First-principles data

WC predicts that AgSn in Cmmm (remark: doubtful: it includes the strain energy of another functional's geometry) has a formation energy of 0.09 eV/atom.

DFT (PBEsol) predicts that MgHg5Se6 in R3 has a formation energy of -0.35 eV/atom.

DFT (PBEsol) predicts that Ba4Zr4O11 in Amm2 has a formation energy of -3.25 eV/atom.

PET-MAD-S 1.6 (machine-learned potential) gives Mg3SnPb2As3Sb3 in Cm a formation energy of -0.25 eV/atom.